First-principles data

crystal, symmetry, case, theory, result
orthorhombic magnesium lead zinc telluride MgPb₂Zn₃Te₆, Pmm2, -, r²SCAN, hole mass (harmonic mean over directions) 0.597 m_e
Pb4STe3, R3m, -, HSE, computed band gap 0.86 eV
monoclinic C₄H₂N₂O₄, P2₁/c, 4.5 GPa, r²SCAN+D3(BJ), lowest optical phonon at the zone centre (negative if imaginary) 104.8 cm⁻¹
hexagonal La₃Pt₂CuIn₃ intermetallic, P6̄2m, +3% shear deformation between [0001] and [11̄00], SevenNet-l3i5 (machine-learned potential), energy relative to the unstrained cell 1.523 meV/atom; shear stress 0.674 GPa
Ta2W3Mo2, R-3m, -, HSE, computed band gap 0.00 eV
orthorhombic TaV₂Ni₆Zn₃ intermetallic, Cmmm, -, HISS+SOC, volume 11.9 Å³/atom
Zr2CoSi2, C2/m, +0.75% uniaxial strain along [001], r²SCAN, longest distance from Co to its first shell of neighbours 2.405 Å; mean transverse strain -0.175 %
trigonal Ta₃TiC₂Ge₂, P3m1, -, rMS-RPBEl, density of states within about 0.2 eV of the Fermi level 0.435 states/eV per atom